O-vacancy defect near the interface of an amorphous SiO2 film on amorphous InGaZnO4, layer: amorphous SiO2, distance from interface 2: 4.3 Å, bonded atoms: 2 Si
functional: HSE06
remark: one site in one model
net magnetic moment (spin only) in charge state 0: 0.00 Bohr magnetons
shortest distance between Si atoms on opposite sides of the vacancy, charge state 0: 2.40 angstrom

N on Se's site in free-standing monolayer 2H-WSe2
functional: HSE06
remark: such sites, shapes and spins missed their lab check
net spin magnetic moment (q = +1): 0.0 Bohr magnetons
N–W bond length to the nearest neighbor (q = +1): 1.97 angstrom
net atomic charge of N from Bader analysis, charge state +1: -1.28 e
net spin magnetic moment (q = 0): 1 Bohr magnetons
N–W bond length to the nearest neighbor (q = 0): 2.00 angstrom
net atomic charge of N from Bader analysis, charge state 0: -1.28 e

interstitial H near the a-Al2O3/a-InGaZnO4 interface, 0.4 Å deep in the amorphous InGaZnO4 measured from interface #2, number of bonds: 1 to O for charge +1 e, 1 to In for charge -1 e
functional: HSE06
remark: one site in one model
net magnetic moment (spin only) in charge state +1: 0.00 Bohr magnetons
d_min of the H atom (bond to O, q = +1): 0.967 angstrom
q_IAO(H), charge state +1: 0.38 e

O-vacancy defect near the interface of an amorphous Al2O3 film on amorphous InGaZn4O7, z = 5.0 Å into a-InGaZn4O7 (z = 0 at interface 2), bonding neighbors: 1 Ga, 3 In, 1 Zn
functional: HSE06
remark: one site in one model
net magnetic moment (spin only) in charge state +2: 0.00 Bohr magnetons
shortest Ga-In distance across the vacancy in charge state +2: 3.00 angstrom

H interstitial near the nitrided SiO2/4H-SiC interface on the polar faces, 1.2 Å into the amorphous SiO2 from interface 2, the C face, (000-1), of 4H-SiC against nitrided SiO2, bonded to 1 N at charge +1, bonded to 1 O at charge -1
functional: HSE06
remark: one site in one model; the H stays a proton, with its electrons on the stack's own atoms
net magnetic moment (spin only) in charge state 0: 1 Bohr magnetons
d_min of the H atom (bond to O, q = 0): 0.965 angstrom
q_IAO(H), charge state 0: 0.40 e
peak single-atom spin from Hirshfeld population analysis, on C, in the 0 charge state: 0.59 Bohr magnetons

N vacancy near the interface of SiO2 on polar GaN surfaces, GaN (0001) Ga-face against SiO2, interface 1, 1.3 Å into GaN, site bonded to 4 Ga
functional: HSE06
remark: one site in one model; the defect moves or rebonds away from this site
net magnetic moment (spin only) in charge state -1: 0.00 Bohr magnetons
shortest distance between Ga atoms on opposite sides of the vacancy, charge state -1: 3.24 angstrom

H adatom adjacent to a vacant Mo site in suspended monolayer 2H-MoTe2
functional: HSE06
remark: the same atoms are lower as another defect; such sites, shapes and spins missed their lab check
net spin magnetic moment (q = +2): 1 Bohr magnetons
H–Te bond length to the nearest neighbor (q = +2): 1.68 angstrom
height of the H atom above the outermost atomic plane (q = +2): 1.33 angstrom
net atomic charge of H from Bader analysis, charge state +2: -0.21 e
H–Te bond length to the nearest neighbor (q = +1): 1.69 angstrom
height of the H atom above the outermost atomic plane (q = +1): 1.28 angstrom

Si dangling bond (backed by three O) with added F near the interface of SiO2 on Si(001) (model 4), a-SiO2 side of interface 1, d = 3.8 Å
functional: HSE06
remark: one site in one model
net magnetic moment (spin only) in charge state 0: 0.00 Bohr magnetons
d_min of the F atom (bond to Si, q = 0): 1.568 angstrom
q_IAO(F), charge state 0: -0.53 e

interstitial S inside the layer in free-standing monolayer MoS2 (2H) under 2% biaxial tension
functional: HSE06
remark: the same atoms are lower as another defect; such sites, shapes and spins missed their lab check
net spin magnetic moment (q = +2): 0.0 Bohr magnetons
net spin magnetic moment (q = +1): 1 Bohr magnetons
net spin magnetic moment (q = 0): 0.0 Bohr magnetons

N vacancy close to the Si(111)/Si3N4 interface, layer: amorphous Si3N4, distance from interface 2: 3.6 Å, bonded atoms: 3 Si
functional: HSE06
remark: one site in one model
net magnetic moment (spin only) in charge state -1: 0.00 Bohr magnetons
shortest distance between Si atoms on opposite sides of the vacancy, charge state -1: 2.59 angstrom

missing O atom with 2 H atoms added, near the boundary of amorphous HfO2 on amorphous InGaZnO4, a-InGaZnO4 side of interface 1, d = 2.4 Å
functional: HSE06
remark: one site in one model; the passivant doesn't stay bonded at the defect
net magnetic moment (spin only) in charge state +4: 0.00 Bohr magnetons

Sn on In's site with added H near the interface of amorphous HfO2 on amorphous In2O3, 3.0 Å into the amorphous In2O3 from interface 1
functional: HSE06
remark: one site in one model
net magnetic moment (spin only) in charge state +3: 1 Bohr magnetons
peak single-atom spin from Hirshfeld population analysis, on O, in the +3 charge state: 0.71 Bohr magnetons

As dangling bond (backed by two Ga and one As) near the interface of Al2O3 on As-terminated GaAs(001), within GaAs at 1.2 Å from interface 2, formed by Al2O3 and the lower GaAs(001) surface terminated by arsenic
functional: HSE06
remark: one site in one model
net magnetic moment (spin only) in charge state -1: 0.00 Bohr magnetons
d_min of the As atom (bond to Ga, q = -1): 2.481 angstrom
q_IAO(As), charge state -1: -0.10 e

oxygen vacancy near the interface of a HfO2/SiO2 bilayer on (001)-oriented Si0.75Ge0.25 strained to the lattice parameter of Si, 2.2 Å into the amorphous SiO2 from interface 1, the upper (001) face of Si0.75Ge0.25 against SiO2, at a site bonded to 2 Si
functional: HSE06
remark: one site in one model
net magnetic moment (spin only) in charge state +2: 0.00 Bohr magnetons
shortest distance between Si atoms on opposite sides of the vacancy, charge state +2: 4.01 angstrom

O-vacancy defect near the interface of an amorphous Al2O3 film on amorphous SiO2, layer: amorphous Al2O3, distance from interface 2: 5.4 Å, bonded atoms: 2 Al
functional: HSE06
remark: one site in one model
net magnetic moment (spin only) in charge state +2: 0.00 Bohr magnetons
shortest distance between Al atoms on opposite sides of the vacancy, charge state +2: 4.60 angstrom

single oxygen vacancy co-decorated with H and F near the amorphous Al2O3/amorphous In3GaZn2O8 heterointerface, a-Al2O3 side of interface 1, d = 0.4 Å
functional: HSE06
remark: one site in one model
net magnetic moment (spin only) in charge state +2: 0.00 Bohr magnetons